(0001) surface of β-Si3N4 bearing 6.0 NH2 and 6.0 NH per square nanometer, band of the twist of CH2 bonded to C and Si (mixed with the rock of CH3 bonded to C; the lower in wavenumber of 2 such; one mode per cell) at the reacting site after the step N-H* + Si(nPr)Cl3 → N-Si(nPr)Cl2* + HCl, slab model with a cell area of 1.5 nm² by DFT (PBEsol) (remark: not checked against measurements; the product may have lower forms; rough, from few k-points) => total in-plane IR intensity per cell (both components added) 34 km/mol
bare (0001) face of ruthenium, reaction Hf(NO3)4 → HfN4O12* (with its ring open) at a full inhibitor layer of acetylacetone (enol) (bound by Hacac → C5H7O2* + ½ H2; 2.5 per nm²), less one molecule per cell,, 1.57 nm² periodic slab model by r2SCAN+rVV10 (remark: not checked against measurements; other bonds change too) => apparent barrier (transition state vs. separated reactants) -5.01 eV, energy of the adsorbed products relative to the separated reactants -6.36 eV
the reaction AlH2(N(CH3)3)* → AlH(N(CH3)3)* + H* on Cu(111) by rev-vdW-DF2 (remark: this method puts whole depositions too far uphill) => ΔE_rxn (species adsorbed separately) -0.01 eV
amorphous MoO3, OH coverage 4.1 nm⁻² (native MoOx model), reaction O-H* + Si(nPr)(OMe)3 → O-Si(nPr)(OMe)2* + MeOH (Si(nPr)(OMe)3 = trimethoxy(propyl)silane), supercell area 1.46 nm², p_gas = 10 Pa by transition-state theory on rev-vdW-DF2//r2SCAN+rVV10 (remark: this method missed its lab check on sticking probabilities; a lower path may exist; one patch of a glass that a learned potential made) => log10 of the site-normalised net rate (s⁻¹) at 150 °C, parallel reactions not considered -5.4, log10 of the site-normalised net rate (s⁻¹) at 250 °C, parallel reactions not considered -5.1, log10 of the site-normalised net rate (s⁻¹) at 350 °C, parallel reactions not considered -4.9, log10 of the site-normalised net rate (s⁻¹) at 450 °C, parallel reactions not considered -4.7
cubic zinc monosulfide, S vacancy defect next to a S vacancy defect, most stable geometry for each charge state by DD-r2SCAN (remark: not checked against measurements) => (0/2-) charge transition level above the VBM 3.14 eV, pressure dependence of the (0/-2) level above EV, d(ET − EV)/dP -39 meV/GPa, shift per unit pressure of the (0/-2) trap depth measured from the conduction band edge, EC − ET 101 meV/GPa
substrate-free HfO2 film with a thickness of 8 cation layers, cut parallel to the (101) plane of the polar Pca21 crystal, c is the polar axis, O adatoms bound as peroxide, 1 per 36 Å² on each surface by PBEsol on r2SCAN+rVV10 geometries (remark: not checked against measurements; includes the effect of the field from its faces' net charge; it may have no barrier to the lower form; only metastable) => surface excess energy per unit area relative to the parent crystal and gaseous O2 at 0 K, averaged over both sides 1.895 J/m², relative energy (references: bulk monoclinic P21/c and free O2, 0 K) 598.0 meV per cation, adsorption energy per O atom as peroxide, relative to the bare film and O2 (negative if favorable) -0.171 eV
bixbyite diindium trioxide [Ia-3], substitutional La impurity at the In site, indium site of C2 point symmetry, uncharged defect by r2SCAN + T-matrix and Boltzmann transport (remark: this method missed its lab check) => lattice contribution to the thermal conductivity at 300 K with 1 × 10¹⁷ defects per cm³ 13.4 W/m-K, kL (300 K, defect conc. 1e18 cm⁻³) 13.4 W/m-K, κph (T = 300 K, n_def = 1 × 10¹⁹ cm⁻³) 13.2 W/m-K, κph (T = 300 K, N_def = 1 × 10²⁰ cm⁻³) 11.8 W/m-K, kL (300 K, defect conc. 1e21 cm⁻³) 7.91 W/m-K
Be dissolved interstitially in a-SiCN:H with 39% H, EF − E_VBM = Eg/2 by PBEsol on r2SCAN geometries (remark: not checked against measurements; the glass is a bond-switching model; no lower charge was tried) => energetically favoured charge state 0.00 e
Cl substituting for Si at the symmetric Σ3 [1-10] tilt grain boundary with (112) boundary plane in fluorite CoSi2, one impurity atom per 1.04 nm² by DFT (r2SCAN) (remark: not checked against measurements; the fracture surfaces are metastable) => Rice-Wang change in work of separation per solute atom, solute at its most stable site on either fracture surface (negative if embrittling) -3.42 eV, change in ideal work of separation per area, solute in its most stable free-surface site on either side -0.53 J/m², fracture-surface segregation energy, lowest over the sites of both surfaces, relative to substitutional solute in bulk CoSi2 (negative = attractive) -4.59 eV
Si0.5Ge0.5(100)-(2×1), with one F on each dimer atom, etch step (*Ge)2(*SiF)GeF + F(g) → (*Ge)2GeF2 + *SiF• (F• breaking the Ge-Si dimer bond, from the Ge side), 1.22 nm² cell by HSE06-D3(BJ)//r2SCAN+rVV10 (remark: not checked against measurements; one random arrangement of the alloy) => reaction energy relative to the separated reactants -3.03 eV
densified amorphous SiO2, reaction Si-O + HF → Si-F + H-O of one molecule with one Si-O bond, at one 1.63 Å bond picked as typical, with the attacked Si bonded to 4 O, and the leaving O to 2 Si at an angle of 148° to the bond by transition-state theory on r2SCAN+rVV10 (remark: not checked against measurements; the glass is a bond-switching model; may be several orders of magnitude too high; no tunnelling or back reaction) => log10 of the rate constant in s⁻¹ from the pre-reaction complex at 25 °C 7.4, log₁₀ k_eff (effective rate per bond in s⁻¹, equilibrium with 1 bar gas, 25 °C) -11.8
titanium trialuminide (TiAl3) [I4/mmm], N interstitial, in equilibrium with N2 at 1 bar, compound phases excluded by RPBE on rescaled r2SCAN geometries (remark: not checked against measurements; beyond the dilute limit, so only a formal value) => log₁₀ solubility of N (N/host atomic ratio) at 100 °C 0.3, log₁₀ solubility of N (N/host atomic ratio) at 400 °C -1.9
La⁻ + Cl channel of DEA to gaseous LaCl by B2GP-PLYP-D3(BJ)//ωB97X-D3(BJ) (remark: not checked against measurements; a ground state's spin is unsure; an atom's spin-orbit lowering may be too small) => Eth (thermochemical, 0 K) 4.87 eV
4H-carborundum [P63mc], substitutional Ir impurity at the Si site, 4H, Si(h) site, q = +1 by DFT (PBEsol) (remark: from a small supercell, whose images affect the defect strongly; the force constants are rough) => on-site force constant of Ir along the softest direction 22.6 eV/Å², middle eigenvalue of the on-site force-constant matrix of Ir 22.6 eV/Å², maximum principal value of the onsite force-constant tensor Φii of the iridium atom 23.1 eV/Å²
amorphous indium gallium zinc oxide with an atomic ratio of In:Ga:Zn = 4:1:1, Ga atom (bonded to 5 O at 1.85 to 2.07 Å) (the higher in coupling of 2 such), non-defective cell, melt-quench realization 2 by LAK on r2SCAN geometries (remark: such values missed their lab check; a learned potential made the glass) => gallium-71 quadrupolar coupling C_Q -12.1 MHz
clean α-Al2O3(0001) surface, ordered monolayer of the phosphonic acid C6H6F9O3P (R-PO(OH)2 → RPO3H* + H*, R = 1H,1H,2H,2H-perfluorohexyl, H* on a surface anion), areal density 2.56 nm⁻², 1-molecule supercell by BEEF-vdW on rev-vdW-DF2 geometries (remark: this kind of calculation missed its lab check; such changes were mostly too negative; protons moved, so the layer isn't quite the equation's product; includes a rearrangement of the surface) => change in work function after coating, taken as the vacuum-level step with band bending neglected 0.57 eV
alpha-gallium sesquioxide [R-3c], Co interstitial by DFT (r2SCAN) (remark: a lower state may be missing) => unpaired electron number in the q = +4 state 1, unpaired electron number in the q = +3 state 0.0, unpaired electron number in the q = +1 state 2, Co local moment for q = +4 (PAW sphere) 0.78 Bohr magnetons, Co local moment for q = +1 (PAW sphere) 1.86 Bohr magnetons
Si36N22C28H54 model of a-SiCN:H at 39 at% H, reaction Si-C + CH3OH → Si-OCH3 + H-C of one molecule with one Si-C bond, product state for one representative 1.9 Å Si–C bond, attacked Si initially coordinated by 1 N and 3 C, leaving C by 1 H and 3 Si at 104°, 110° and 121° to that bond by r2SCAN+rVV10 (remark: the glass is a bond-switching model) => Bader atomic charge Q of the attacked silicon centre 2.88 e, QTAIM charge of the leaving C atom -1.34 e, Bader charge on the O atom of the molecule -1.37 e, atoms-in-molecules (AIM) net charge of the transferred hydrogen -0.12 e
hydroxylated rutile SnO2(110), with 4.7 terminal OH and 4.7 bridging OH per nm², after adsorbing 6.2 HCl per nm², reaction HCl(g) → HCl(surface, split or whole), in-plane supercell area: 1.29 nm2 by r2SCAN+rVV10 (remark: not checked against measurements; sensitive to the slab's thickness) => mean energy change of the reaction on going from zero to this coverage -0.96 eV, coverage-averaged reaction energy, 4.7 nm⁻² → this coverage -0.60 eV
monoclinic zirconium(IV) oxide, substitutional F impurity at the O site next to the F interstitial, most stable geometry for each charge state by DD-r2SCAN (remark: not checked against measurements) => acceptor ionization energy (0/-) 5.58 eV, pressure dependence of the (0/-1) level above EV, d(ET − EV)/dP 17 meV/GPa, shift per unit pressure of the (0/-1) trap depth measured from the conduction band edge, EC − ET -15 meV/GPa
gaseous MoOBr2, name: dibromooxomolybdenum by PBE0-D3(BJ)//ωB97X-D3(BJ) (remark: not checked against measurements) => vertical ionization potential 9.20 eV, ionization energy (adiabatic) 8.96 eV, electron affinity at the fixed neutral geometry 1.95 eV, adiabatic electron affinity EA_ad 2.05 eV, vertical electron detachment energy of the anion 2.12 eV
(0001)-oriented wurtzite AlN between short-circuited (110)-oriented NbN electrodes, film: 8 cation layers, single domain, electrodes: cubic (B1) NbN strained to film, interfaces: abrupt by RPBE on r2SCAN+rVV10 geometries (remark: the same calculation in HSE06 missed its lab check) => electron injection barrier at the electrode from which the polarization points away 2.62 eV, EC − EF at the interface that the polarisation points towards 1.96 eV, p-type SBH (polarization away from the interface) 1.70 eV, hole SBH at the interface on the head side of the polarization vector 2.36 eV
the gas-phase silylation Rh(cod)Cp + SiH4 → Rh(SiH3)(cod) + CpH, cod: 1,5-cyclooctadiene by r2SCAN-D4//ωB97X-D3(BJ) (remark: not checked against measurements) => reaction enthalpy ΔHr (298 K) 170.1 kJ mol⁻¹
Si(111):H, one H on each top Si atom, after substituting Br for 7.8 H per nm², in-plane supercell area: 1.15 nm2 by r2SCAN+rVV10 => avg. Bader partial charge prior to modification, surface Si binding 1 added Br 0.67 e, avg. Bader partial charge, surface Si carrying 1 added Br, after modification 0.61 e, mean Si–Si back-bond length before modification, for back bonds that stay intact, surface Si bonded to 1 of the added Br 2.346 Å, mean bond distance from surface Si carrying 1 added Br to its back-bonded Si neighbors, intact bonds, after modification 2.348 Å
one Ni adatom on free-standing monolayer 1H-MoS2 with a 21.8° pentagon-heptagon tilt boundary containing Mo-Mo bonds by rev-vdW-DF2 on r2SCAN+rVV10 geometries (remark: the same calculation in r2SCAN+rVV10 missed its lab check) => binding energy at the global-minimum site with respect to the free atom, positive if bound 4.84 eV, ETS (through-sheet penetration, free atom = 0) -3.77 eV, energy of the most strongly bound site measured from the adatom state on the pristine sheet -1.42 eV, transition-state energy for passing through the sheet, relative to an adatom on the pristine sheet -0.34 eV
reaction CCHCHCHC* → CHCHC* + CHC* on Al-terminated γ-TiAl(110) by harmonic transition-state theory on RPBE//rev-vdW-DF2 (remark: a much lower path may exist) => 200 °C forward rate constant, log10(k/s⁻¹) -3.2, 300 °C forward rate constant, log10(k/s⁻¹) -0.5, 400 °C forward rate constant, log10(k/s⁻¹) 1.4, 300 °C reverse rate constant per site at unit coverages, log10(k/s⁻¹) 5.4
O vacancy with added N near the interface of orthorhombic Hf0.5Zr0.5O2(100) on amorphous SiO2, orthorhombic Hf0.5Zr0.5O2 side, distance to interface 1 = 0.3 Å by hybrid DFT (HSE06) (remark: one site in one model) => integrated spin density in charge state +2 1 Bohr magnetons, distance from the N atom to its nearest bonded neighbor, O, in the +2 charge state 1.329 Å, intrinsic atomic orbital charge, N atom, q = +2 -0.34 e, max. Hirshfeld spin per atom (N, q = +2) 0.55 Bohr magnetons
amorphous In-Ga-Zn oxide (In:Ga:Zn = 1:3:6), O atom (bonded to 2 In, 1 Ga and 1 Zn; 2.85 Å from the defect) at interstitial H (charge +1; as a hydroxyl; nearest metals Ga at 2.3 Å, Zn at 2.5 Å, In at 2.6 Å, In at 2.9 Å and Ga at 2.9 Å) by DFT (r2SCAN) (remark: such values missed their lab check; a learned potential made the glass) => ¹⁷O QCC (C_Q) 3.33 MHz, EFG tensor asymmetry 0.29
cubic gallium monophosphide, substitutional Ge impurity at the P site by hybrid DFT (HSE06) (remark: not checked against measurements) => acceptor ionization energy (0/-) 0.40 eV, (0/-) charge transition level below the CBM 1.86 eV [measured: GaP (F-43m): defect level above the valence band 0.265 eV (for Ge, acceptor); GaP (zincblende, F-43m): defect level above the valence band 0.265 eV (for Ge, shallow acceptor, P site)]
Ce-doped monoclinic ZrO2 (P21/c) with 6.25% of cation sites substituted, fully relaxed, single Zr30Ce2O64 SQS by r2SCAN+rVV10 => Z*(Ce), mean 5.53 e, Z*(Zr), mean 5.33 e, Z*(O), mean -2.67 e
2H-aluminium nitride, substitutional C impurity at the N site next to a substitutional O impurity at the N site, most stable geometry for each charge state by DFT (r2SCAN) (remark: not checked against measurements) => lowest eigenvalue of the elastic dipole tensor in charge state +1, with the Fermi level at the VBM (positive for lattice expansion) 1.6 eV, intermediate principal component of the defect elastic dipole in charge state +1, Fermi energy at the valence-band maximum, positive for a defect that expands the host 3.1 eV, largest eigenvalue of the defect force-dipole tensor at charge +1, with the Fermi level at the valence band edge (positive when the defect expands the lattice) 7.0 eV
Bi_3/Gr, energetically best arrangement flat on the substrate by r2SCAN+rVV10 => min. d(Bi–Bi), intracluster 2.86 Å, distance to the nearest surface C atom 3.61 Å, cluster net charge from Bader analysis 0.06 e, ms of the cluster (Hirshfeld, net) 1.0 Bohr magnetons, cluster adhesion energy referenced to the unrelaxed gas-phase cluster in its supported shape (positive means bound) 0.51 eV